1. CsZnAs in P63/mmc: r2SCAN+rVV10 (remark: without LO-TO splitting) top zone-centre optical mode 237 1/cm
2. SiAsCl in Pmn21: r2SCAN+rVV10 (remark: without LO-TO splitting) top zone-centre optical mode 527 1/cm